DFT results

When a-SiAlZrO$_x$ (Si:Al:Zr = 42:40:18) is calculated with r2SCAN+rVV10 (remark: a learned potential made the glass; this method failed its lab check; its conductivities tend to be low), the κ$_{AF}$(100 K) is 0.416 W m⁻¹ K⁻¹, the κ$_{AF}$(150 K) is 0.594 W m⁻¹ K⁻¹, the κ$_{AF}$(200 K) is 0.722 W m⁻¹ K⁻¹, the κ$_{AF}$(250 K) is 0.816 W m⁻¹ K⁻¹, the κ$_{AF}$(400 K) is 0.979 W m⁻¹ K⁻¹ and the κ$_{AF}$(500 K) is 1.03 W m⁻¹ K⁻¹.
We ran r2SCAN+rVV10 on amorphous B56C39H5 at 2.531 g/cm³ (remark: a learned potential made the glass) and found that its Young's modulus of elasticity is 360.175 GPa, its mean number of nearest neighbours is 4.507, its average bond length is 1.659 Å, its formation energy per atom (E$_{form}$) is 0.350 eV atom⁻¹ and its pressure (p) is 5.515 GPa.